DFT results

Nb4Te5S [No. 8]; MACE-MPA-0 (machine-learned potential); atomic volume: 25.2 Å^3/atom
Hf2TiN2O3 [No. 38], neutral Va_{Hf} center (site 1 of 3), 48-atom host supercell, chemical potentials taken from the elemental phases; r2SCAN (remark: doubtful: two programs disagree under PBEsol); defect formation energy: 13.27 eV
RuRhCoAl [P3m1]; r2SCAN; average DOS within approximately ±0.2 eV of the Fermi level: 0.579 states/eV per atom; Fermi velocity averaged over the Fermi surface: 4.224 10⁵ m/s; spin polarization ratio near the Fermi energy: -18.61 %; maximum local spin moment: 2.130 μ_B
Ga6P3AsSb2 [No. 156]; r2SCAN; a-axis lattice constant: 4.044 Å; cell parameter along the c axis: 19.86 Å
Lu2BiO2 [No. 139]; HSE06; average DOS within approximately ±0.2 eV of the Fermi level: 0.096 states/eV per atom
MgLaCuGa [No. 216]; HSEsol; average DOS within approximately ±0.4 eV of the Fermi level: 0.359 states/eV per atom
Zr2Ti3VC6 [No. 123], Ta_{Ti} center (site 2 of 2), 1 out of 12; AM05 (remark: doubtful: it includes the strain energy of another functional's geometry); substitutional energy: -0.16 eV
ScCu6O8 [Fm-3m], neutral O vacancy, 30-atom cell; r2SCAN; avg. 1NN radial relaxation around the defect (+ outward, − inward): -0.096 Å; largest displacement magnitude among host-lattice atoms: 0.206 Å